Simulation summary

At the transition-state theory on ωB97M-V//r2SCAN+rVV10 level, bis(ethylcyclopentadienyl)ruthenium adsorbed on a full inhibitor layer of (dimethylamino)trimethylsilane (bound by SiMe3(NMe2) + H* → SiC3H9* + C2H7N; 3.0 per nm²), less one molecule per cell, on hydroxylated monoclinic ZrO₂(-111) with 4.5 bridging OH nm⁻² (slab cell with a surface area of 1.33 nm²) (remark: not checked against measurements; with estimated vibrations) shows an Arrhenius E_des for intact molecular desorption at 250 °C of 1.16 eV, a log10 k_des (k_des in s⁻¹) for desorption of the intact molecule at 150 °C of 4.4, a log10 k_des (k_des in s⁻¹) for desorption of the intact molecule at 250 °C of 7.1 and a log10 k_des (k_des in s⁻¹) for desorption of the intact molecule at 350 °C of 8.8.